Calculated properties

According to GGA-PBEsol, alpha-tungsten disilicide (remark: doubtful) has an average DOS within approximately ±0.2 eV of the Fermi level of 0.085 states/eV per atom. According to HSE06@PBE, the (010) face of InGaAl2P4 (Cm) (4.0 Å film) has an electron affinity χ of 3.4 eV. At the r²SCAN level, Cd4Se3S (P-43m) shows a bulk modulus B_0 of 54 GPa. At the HSE level, the (110) face of chalcopyrite copper gallium diselenide (9.9 Å film) shows an ionization potential (IP) of 5.9 eV. At the GGA-PBEsol level, Ba5Si3 (P4/ncc) (remark: doubtful: the average over energy may be far from the value at the Fermi level itself, and can even change the other way) shows an average DOS within approximately ±0.4 eV of the Fermi level of 0.651 states/eV per atom. In experiments on CdS (P63mc), the electron affinity is 4.5 eV (n-type). At the PBE+D3 level, the (10-10) face of hexagonal cadmium sulfide (10.9 Å film) shows an electron affinity χ of 4.5 eV. At the PW91 level, the (100) face of Si3GeSn2 (I-4m2) (4.1 Å film, hydrogen-capped) shows an ionization potential (IP) of 4.9 eV. According to PBE+D3, a free-standing 2D crystal of Li3AlGa2S6 (C2) (1 layer) (remark: doubtful: it includes the strain energy of another functional's geometry) has a cleavage energy E_cl of 0.3 J/m2. According to DFT-LDA, a neutral Sn monovacancy (site 1 of 2) in CuInSn2P4 (I-4) (32-atom cell, from the pure elements) (remark: doubtful: it includes the strain energy of another functional's geometry) has an energy of formation of 3.7 eV. At the PBE+D3(BJ) level, HfZrCl8 (P2) (remark: doubtful) shows a mean atomic volume of 27 A^3/atom. According to PBE+D3, the (11-20) face of barium hexafluorogermanate (R-3m) (7.5 Å film) has an ionization potential (IP) of 9.1 eV. According to GGA-PBE, the (11-20) face of Hg2SSe (P3m1) (8.5 Å film) (remark: doubtful: it includes the strain energy of another functional's geometry) has a surface formation energy of 0.2 J/m2.